formula  space group  system  measured  functional  remark  result
ordered YAs$_{0.25}$P$_{0.5}$Sb$_{0.25}$  Cmmm, No. 65  -  -  PBEsol  -  DOS near E$_F$ (about ±0.4 eV) 0.140 states/eV per atom; ΔH$_{mix}$ relative to Y$_4$As$_3$Sb (Cmmm) and Y$_4$P$_3$Sb (Cmmm) 17.72 meV/atom
copper tin arsenide (Cu$_5$SnAs)  P4/mmm, No. 123  Vac$_\text{As}^{0}$ defect, 28-atom simulation cell  -  TM  -  DOS near E$_F$ (about ±0.4 eV) 0.293 states/eV per atom
In5Bi2Te  Fmm2  neutral Bi vacancy, 32-atom cell  -  PBEsol  -  DOS near E$_F$ (about ±0.4 eV) 0.437 states/eV per atom
Nb2Mn2Ni2AlGa  P-4m2  -  -  PBEsol  -  DOS near E$_F$ (about ±0.4 eV) 0.854 states/eV per atom; ΔH$_{mix}$ relative to NbMnNiAl (F-43m) and NbMnNiGa (F-43m) -0.098 meV/atom
strontium palladium phosphide (SrPdP)  P2$_1$3, No. 198  Ag$_\text{Pd}$ defect, on 1 of 8 sublattice sites  -  r2SCAN  -  DOS near E$_F$ (about ±0.4 eV) 0.362 states/eV per atom
Pd-Al compound PdAl$_3$  P2$_1$/m, No. 11  Zn$_\text{Al}$ defect (3-fold site), on 1 of 36 sublattice sites  -  r2SCAN  -  DOS near E$_F$ (about ±0.4 eV) 0.242 states/eV per atom
Ag-Cu-Al compound Ag$_2$Cu$_3$Al$_2$  R3m, No. 160  C$_\text{i}^{0}$ defect, 28-atom simulation cell  -  PBEsol  -  DOS near E$_F$ (about ±0.4 eV) 0.312 states/eV per atom
Ta-Nb-Ru compound Ta$_2$Nb$_2$Ru  I4/mmm, No. 139  -  -  r²SCAN+SOC  -  DOS near E$_F$ (about ±0.4 eV) 0.613 states/eV per atom
titanium cobalt silicide (TiCoSi)  P-62m, No. 189  Ag$_\text{Si}$ defect (next to 3 Co and 6 Ti), on 1 of 9 sublattice sites  -  PBEsol  doubtful: the average over energy may be far from the value at the Fermi level itself, and can even change the other way  DOS near E$_F$ (about ±0.4 eV) 0.760 states/eV per atom
Pd-Cu-Zn compound PdCu$_5$Zn$_6$  Cmmm, No. 65  -  -  HSE06  -  DOS near E$_F$ (about ±0.4 eV) 0.232 states/eV per atom
Hf4NbS10  C2/m  Cl substituting for S (site 3 of 5), 1 in 30  -  HSE03  doubtful: the cells may differ in a second way, such as a distortion that only some of them made, so their differences needn't come from the stated change  DOS near E$_F$ (about ±0.4 eV) 0.145 states/eV per atom
La$_2$Ru$_2$CGe$_2$  C2/m, No. 12  P$_\text{C}$ defect, on 1 of 4 sublattice sites  -  HSE06  -  DOS near E$_F$ (about ±0.4 eV) 0.361 states/eV per atom
titanium tungsten nitride (TiWN$_2$)  P3m1, No. 156  -  -  HISS  -  DOS near E$_F$ (about ±0.4 eV) 0.441 states/eV per atom
GeSi$_8$C$_3$  Pmm2, No. 25  -  -  AM05  -  DOS near E$_F$ (about ±0.4 eV) 0.122 states/eV per atom
CsCl-type FeAl  -  Pt$_\text{Fe}$ defect, dopant: Pt, 25%  -  PBEsol  -  DOS near E$_F$ (about ±0.4 eV) 0.856 states/eV per atom; spin polarization near the Fermi level -39.13 %; total magnetic moment per cell 1.077 μB; maximum site-projected spin moment 0.401 μB
Ca-Ag-Al compound Ca$_5$Ag$_2$Al  Fmmm, No. 69  -  -  MGGAC  -  DOS near E$_F$ (about ±0.4 eV) 0.595 states/eV per atom
niobium molybdenum nitride (NbMo$_2$N$_3$)  P6$_3$22, No. 182  -  -  HSE12  -  DOS near E$_F$ (about ±0.4 eV) 0.354 states/eV per atom
titanium vanadium germanide (Ti$_4$VGe$_3$)  C2/c, No. 15  -  -  PBEsol  -  DOS near E$_F$ (about ±0.4 eV) 0.865 states/eV per atom
Ru-Pt-Rh compound Ru$_8$PtRh$_3$  P1, No. 1  dopants close together  -  HSE06  -  DOS near E$_F$ (about ±0.4 eV) 0.767 states/eV per atom
MgTi4O8  I-4m2  -  -  HSE06  doubtful: a missing or small moment may come from starting with too little spin, or none  DOS near E$_F$ (about ±0.4 eV) 0.263 states/eV per atom
ordered Y$_3$Au$_2$Al$_{0.5}$Ga$_{0.5}$  I4/mmm, No. 139  -  -  r2SCAN  -  DOS near E$_F$ (about ±0.4 eV) 0.536 states/eV per atom; G$_{VRH}$ 35.72 GPa; aggregate Young's modulus Y (VRH) 93.68 GPa; ΔH$_{mix}$ relative to Y$_3$Au$_2$Al (P4/mmm) and Y$_3$Au$_2$Ga (P4/mmm) 3.282 meV/atom; VRH Poisson's ratio 0.311; polycrystalline longitudinal sound velocity 3.921 km s⁻¹
Co-Pt compound CoPt$_3$  P-6m2, No. 187  -  CoPt3 (L1_2 ordered, Pm-3m): ordered moment = 1.64 μB (for Co, bulk, chemically ordered, polarized neutron scattering)  PBEsol  -  DOS near E$_F$ (about ±0.4 eV) 1.168 states/eV per atom; spin polarization near the Fermi level -41.12 %; maximum site-projected spin moment 2.070 μB
L12 PtNi$_3$  -  Fe$_\text{Pt}$ defect, on 1 of 8 sublattice sites  -  PBEsol  -  DOS near E$_F$ (about ±0.4 eV) 1.439 states/eV per atom; spin polarization near the Fermi level -49.70 %; total magnetic moment per cell 21.25 μB; maximum site-projected spin moment 2.896 μB
D03 Fe$_3$Al  -  Ga$_\text{Al}$ defect, on 1 of 8 sublattice sites  -  TM  -  DOS near E$_F$ (about ±0.4 eV) 0.931 states/eV per atom; spin polarization near the Fermi level -45.10 %; total magnetic moment per cell 52.41 μB; maximum site-projected spin moment 2.390 μB
Sc2PdCuAl4  Amm2  Zr substituting for Sc (next to 10 Al and 3 Cu), 1 in 8  -  PBEsol  -  DOS near E$_F$ (about ±0.4 eV) 0.376 states/eV per atom
yttrium nickel silicide (YNiSi)  I4$_1$md, No. 109  Co$_\text{Ni}$ defect, on 1 of 10 sublattice sites  -  HSE06  -  DOS near E$_F$ (about ±0.4 eV) 0.516 states/eV per atom
CaLa$_2$BSn  C2/m, No. 12  -  -  r2SCAN  -  DOS near E$_F$ (about ±0.4 eV) 0.548 states/eV per atom
Mg-Pt-Ga compound MgPt$_6$Ga  P4/mmm, No. 123  Zn$_\text{Pt}$ defect (next to 4 Mg and 8 Pt), on 1 of 24 sublattice sites  -  rev-vdW-DF2  -  DOS near E$_F$ (about ±0.4 eV) 0.630 states/eV per atom
A15 V$_3$Ir  Pm-3n, No. 223  -  -  AM05  -  DOS near E$_F$ (about ±0.4 eV) 0.853 states/eV per atom
V-Cu-Al compound VCuAl  I4mm, No. 107  neutral vanadium-on-aluminum antisite, 27-atom simulation cell  -  OFR2  -  DOS near E$_F$ (about ±0.4 eV) 0.631 states/eV per atom
Ir7Si  Fm-3m  neutral B interstitial, 32-atom cell  -  r2SCAN  -  DOS near E$_F$ (about ±0.4 eV) 0.660 states/eV per atom
Ca3Zn11  Immm  -  -  SG4  -  DOS near E$_F$ (about ±0.4 eV) 0.379 states/eV per atom